DFT results

| formula | system | functional | remark | result |
|---|---|---|---|---|
| Mo(110) (clean surface) | Si(NCO)4 adsorbed on a full inhibitor layer of aniline (bound by aniline → C6H6N* + ½ H2; 2.6 per nm²), less one molecule per cell,, A = 1.54 nm², P = 10 Pa | transition-state theory on rev-vdW-DF2//r²SCAN+rVV10 | not checked against measurements; with estimated vibrations | log10 of the equilibrium fractional coverage by the intact molecule, ignoring reactions (250 °C) 0.0 |
| Ru(0001) (clean surface) | tricarbonyl(trimethylenemethane)ruthenium adsorbed on a full inhibitor layer of hexafluoroacetylacetone (enol) (bound by Hhfac → C5HO2F6* + ½ H2; 2.5 per nm²), A = 1.57 nm², P = 10 Pa | transition-state theory on optB88-vdW//r²SCAN+rVV10 | not checked against measurements; with estimated vibrations | log10 of the equilibrium fractional coverage by the intact molecule, ignoring reactions (250 °C) -8.8 |
| amorphous HfO2 with 6.7 OH per nm² | trimethylgallium adsorbed on a full inhibitor layer of aniline (bound by aniline + OH* → C6H6N* + H2O; 4.2 per nm²), less one molecule per cell,, 1.19 nm² cell, gas at 10 Pa | transition-state theory on optB88-vdW//r²SCAN+rVV10 | not checked against measurements; one patch of a glass that a learned potential made; with estimated vibrations | log10 of the equilibrium fractional coverage by the intact molecule, ignoring reactions (250 °C) -5.1 |
| TiN(111), with a full layer of O in the places of the next N, and H on one O in three, carrying the product of O-H* + Mo(MeCp)(CO)2(NO) → O-Mo(CO)2(NO)* + MeCpH | H2 adsorbed, A = 0.93 nm², P = 10 Pa | transition-state theory on r²SCAN+rVV10 | not checked against measurements | log10 of the equilibrium fractional coverage by the intact molecule, ignoring reactions (250 °C) -7.6 |
| a-Si<sub>3</sub>N<sub>4</sub> with 4.3 NH<sub>2</sub>/nm² and 4.3 NH/nm² | Mo(CO)6 adsorbed on a full inhibitor layer of octylphosphonic acid (bound by OctPO3H2 + NH2* → PC8H18O3* + NH3; 4.3 per nm²), less one molecule per cell,, A = 1.16 nm², P = 10 Pa | transition-state theory on rev-vdW-DF2//r²SCAN+rVV10 | not checked against measurements; one patch of a glass that a learned potential made; the reference layer relaxed to a lower form; the slab has a lower form; with estimated vibrations | log10 of the equilibrium fractional coverage by the intact molecule, ignoring reactions (250 °C) -9.2 |
| amorphous MoO<sub>3</sub> with 4.1 OH/nm² (model of the native oxide on Mo) | MoO2Cl2 adsorbed on a full inhibitor layer of pyridine (bound by pyridine → C5H4N* + H*; 2.0 per nm²), less one molecule per cell,, A = 1.46 nm², P = 10 Pa | transition-state theory on HSE06-D3(BJ)//r²SCAN+rVV10 | not checked against measurements; a better pose may have been missed; its electronic state is in doubt; one patch of a glass that a learned potential made; with estimated vibrations | log10 of the equilibrium fractional coverage by the intact molecule, ignoring reactions (400 °C) -5.7 |
| W(110) (clean surface) | bis(diethylamino)silane adsorbed on a full inhibitor layer of butanethiol (bound by BuSH → C4H9S* + ½ H2; 6.1 per nm²), less one molecule per cell,, A = 1.48 nm², P = 10 Pa | transition-state theory on r²SCAN+rVV10 | not checked against measurements; the reference layer relaxed to a lower form; with estimated vibrations | log10 of the equilibrium fractional coverage by the intact molecule, ignoring reactions (250 °C) -9.9 |
| Cu(111) (clean surface) | bis(ethylcyclopentadienyl)ruthenium adsorbed on a full inhibitor layer of 1,2-ethanedithiol (bound by ethanedithiol → C2H5S2* + ½ H2; 6.1 per nm²), less one molecule per cell,, A = 1.48 nm², P = 10 Pa | transition-state theory on rev-vdW-DF2//r²SCAN+rVV10 | not checked against measurements; the reference layer relaxed to a lower form; with estimated vibrations | log10 of the equilibrium fractional coverage by the intact molecule, ignoring reactions (250 °C) -8.0 |
| α-cristobalite SiO2(101) with 4.9 NH2 per nm² | (cyclopentadienyl)tris(dimethylamido)hafnium adsorbed, 1.63 nm² cell, gas at 10 Pa | transition-state theory on optB88-vdW//r²SCAN+rVV10 | not checked against measurements; the slab has a lower form; the surface is metastable, as it has a lower form | log10 of the equilibrium fractional coverage by the intact molecule, ignoring reactions (250 °C) -5.5 |
| bare Co(0001) | HfCl4 adsorbed on a full inhibitor layer of butylphosphonic acid (bound by BuPO3H2 → PC4H10O3* + ½ H2; 5.4 per nm²), less one molecule per cell,, 1.47 nm² cell, gas at 10 Pa | transition-state theory on rev-vdW-DF2//r²SCAN+rVV10 | not checked against measurements; with estimated vibrations | log10 of the equilibrium fractional coverage by the intact molecule, ignoring reactions (250 °C) -8.8 |
| OH-terminated amorphous Al<sub>2</sub>O<sub>3</sub> (7.2 OH nm⁻²) | Mo(CO)6 adsorbed on a full inhibitor layer of trimethoxy(phenyl)silane (bound by SiPh(OMe)3 + H* → SiC8H11O2* + CH4O; 1.8 per nm²), A = 1.11 nm², P = 10 Pa | transition-state theory on r²SCAN+rVV10 | not checked against measurements; one patch of a glass that a learned potential made; the slab has a lower form; with estimated vibrations | log10 of the equilibrium fractional coverage by the intact molecule, ignoring reactions (250 °C) -7.5 |
| Pt(111) (clean surface) | H2 adsorbed on a full inhibitor layer of butanethiol (bound by BuSH → C4H9S* + ½ H2; 5.4 per nm²), A = 1.67 nm², P = 10 Pa | transition-state theory on optB88-vdW//r²SCAN+rVV10 | r2SCAN+rVV10 missed its lab check on layers' densities and losses; the reference surface relaxed to a lower form | log10 of the equilibrium fractional coverage by the intact molecule, ignoring reactions (250 °C) -6.0 |
| wurtzite CoO(0001) with 5.7 bridging OH per nm² (a model of cobalt's native oxide) | bis(dimethylamino)dimethylsilane adsorbed, 1.40 nm² cell, gas at 10 Pa | transition-state theory on optB88-vdW//r²SCAN+rVV10 | not checked against measurements; includes a rearrangement of the surface; this method nearly closes the oxide's gap | log10 of the equilibrium fractional coverage by the intact molecule, ignoring reactions (250 °C) -9.4 |
| disordered RuO<sub>2</sub>/Ru(0001) with 3.8 OH nm⁻², a stand-in for ruthenium's native oxide | tricarbonyl(trimethylenemethane)ruthenium adsorbed on a full inhibitor layer of butylphosphonic acid (bound by BuPO3H2 + OH* → PC4H10O3* + H2O; 3.8 per nm²), less one molecule per cell,, A = 1.57 nm², P = 10 Pa | transition-state theory on r²SCAN+rVV10 | not checked against measurements; its electronic state is in doubt; one patch of a glass that a learned potential made; the reference layer relaxed to a lower form; with estimated vibrations | log10 of the equilibrium fractional coverage by the intact molecule, ignoring reactions (250 °C) -8.8 |
| θ-TaN(0001), with a full layer of NH in the places of the next N | MoCl5 adsorbed, 0.89 nm² cell, gas at 10 Pa | transition-state theory on r²SCAN+rVV10 | not checked against measurements; crowded by its periodic images; includes a change of the surface's moments; the adsorbed molecule is an ion | log10 of the equilibrium fractional coverage by the intact molecule, ignoring reactions (250 °C) 0.0 |
| OH-terminated amorphous Ta<sub>2</sub>O<sub>5</sub> (4.7 OH nm⁻²) | tricarbonyl(trimethylenemethane)ruthenium adsorbed on a full inhibitor layer of butylphosphonic acid (bound by BuPO3H2 + OH* → PC4H10O3* + H2O; 4.7 per nm²), A = 1.27 nm², P = 10 Pa | transition-state theory on rev-vdW-DF2//r²SCAN+rVV10 | not checked against measurements; one patch of a glass that a learned potential made; the slab has a lower form; with estimated vibrations | log10 of the equilibrium fractional coverage by the intact molecule, ignoring reactions (250 °C) -10.2 |